Computed values

When monoclinic Al(SO4)F in C2/c, #15 is calculated with HSE06, the magnetization M is 0.00 μB/atom. We ran r²SCAN on cubic titanium ruthenium telluride TiRuTe in F-43m, #216 and found that its magnetization M is 0.00 μB/atom. When tetragonal calcium vanadium nitride Ca3V2N5 in I4/mmm, #139 is calculated with r²SCAN, the magnetization M is 0.00 μB/atom. When CrBe4Al in P3m1 is calculated with PBEsol (remark: the magnetic order is undecided), the magnetization M is 0.14 μB/atom. When hexagonal Mo3AsSe3 in P63/m, #176 is calculated with PBE, the magnetization M is 0.10 μB/atom. We ran PBE on trigonal GaSi2Se in P-3m1, #164 and found that its magnetization M is 0.00 μB/atom. When triclinic sodium iridium oxide Na9Ir2O9 in P-1, #2 is calculated with r²SCAN, the magnetization M is 0.00 μB/atom. We ran PBE on hexagonal terbium tungsten boride Tb3W2B10 in P6/mmm, #191 (remark: 4f moments left out) and found that its magnetization M is 0.00 μB/atom. We ran PBE on orthorhombic sodium vanadium chloride NaVCl3 in Cmcm, #63 and found that its magnetization M is 0.00 μB/atom. We ran r²SCAN+U on monoclinic Na3FeO4 (sodium ferrate(V)) in P2/c, #13 and found that its magnetization M is 0.00 μB/atom. We ran r²SCAN on rhombohedral barium gold arsenide Ba2AuAs in R-3m, #166 and found that its magnetization M is 0.00 μB/atom. We ran HSE06 on rhombohedral rubidium indium oxide RbInO2 in R-3m, #166 and found that its magnetization M is 0.00 μB/atom. When orthorhombic cesium silver phosphide Cs2AgP in Cmcm, #63 is calculated with PBE, the magnetization M is 0.00 μB/atom. When monoclinic nickel gallium germanide Ni2GaGe in P21, #4 is calculated with r²SCAN, the magnetization M is 0.00 μB/atom. When tetragonal rubidium mercury fluoride Rb2HgF4 in I4/mmm, #139 is calculated with r²SCAN+rVV10, the magnetization M is 0.00 μB/atom. We ran r²SCAN on tetragonal lead platinum bromide PbPtBr6 in P42/m, #84 and found that its magnetization M is 0.00 μB/atom. When orthorhombic GeNBr in Pca21, #29 is calculated with r²SCAN+rVV10, the magnetization M is 0.00 μB/atom. When MnFe3Ge2 in P-62m is calculated with r²SCAN, the magnetization M is 1.62 μB/atom. When monoclinic Ca2AuBi intermetallic in P21/m, #11 is calculated with PBE, the magnetization M is 0.00 μB/atom. When cubic ordered Hf0.75Ti0.25O2 in P-43m, #215 is calculated with r²SCANh, the magnetization M is 0.00 μB/atom. We ran r²SCAN+U on Cs3VF5 in P63/mcm and found that its magnetization M is 0.00 μB/atom. When cubic beryllium chromium sulfide BeCr2S4 in Fd-3m, #227 is calculated with r²SCAN, the magnetization M is 0.00 μB/atom. When tetragonal europium nickel antimonide EuNi2Sb2 in I4/mmm, #139 is calculated with r²SCAN, the magnetization M is 0.00 μB/atom. We ran r²SCAN on Zr5Ir8Pt2Cu5 in P4/m and found that its magnetization M is 0.00 μB/atom. When tetragonal potassium iridium boride KIr4B4 in P42/n, #86 is calculated with PBE, the magnetization M is 0.00 μB/atom. When orthorhombic barium bismuth gold telluride BaBiAuTe3 in Cmcm, #63 is calculated with r²SCAN+rVV10, the magnetization M is 0.00 μB/atom. When BaTh(BO3)2 in R-3c is calculated with r²SCAN, the magnetization M is 0.00 μB/atom. We ran PBE on orthorhombic CePtIn intermetallic in Pnma, #62 and found that its magnetization M is 0.28 μB/atom. When tetragonal K4Re2OCl10 in I4/mmm, #139 is calculated with r²SCAN, the magnetization M is 0.00 μB/atom. We ran r²SCAN on quartz (silica) in P3221, #154 and found that its magnetization M is 0.00 μB/atom. We ran r²SCAN on hexagonal potassium barium aluminum silicide KBa2Al3Si3 in P-62m, #189 and found that its magnetization M is 0.00 μB/atom. When monoclinic AgAuBr2Cl2 in C2/c, #15 is calculated with vdW-DF3-opt2, the magnetization M is 0.00 μB/atom.